Formula & Space group & System & Theory & Result \\
\hline
NaTbO₂ & I4₁/amd, no. 141 & - & r2SCAN & lowest ω_opt(Γ) (< 0 if imaginary) 78.89 1/cm \\
Rb4BeP2 & R-3m & - & PBEsol & elastic stiffness c13 7.12 GPa; elastic stiffness c33 41.44 GPa; elastic stiffness c44 4.68 GPa; Voigt-Reuss-Hill Poisson ratio ν_VRH 0.300; polycrystalline longitudinal sound velocity 3.125 km s⁻¹; polycrystalline shear wave velocity 1.669 km s⁻¹ \\
VMo₂Co₉ & P3̄m1, no. 164 & - & PBEsol & V/N 11 Å³ per atom \\
In₂ZrF₆ & P3̄m1, no. 164 & - & HSE06 & computed band gap E_g 3.9 eV \\
NaSrCO3F & P-6m2 & - & PBEsol+D3 & average electron effective mass 0.67 m_0 \\
Ra₂YBiO₆ & C2/m, no. 12 & - & r2SCAN & total (electronic + ionic) dielectric constant 23 \\
AuGaO₂ & R3̄m, no. 166 & at a pressure of 5 GPa & LDA & computed band gap E_g 0.0 eV \\
NaGeSb & P63mc & +2% biaxial strain in the (0001) plane, other dimensions held & optB88-vdW & energy relative to the unstrained structure 5.030 meV/atom; half-trace of the in-plane stress tensor (compression negative) 1.481 GPa \\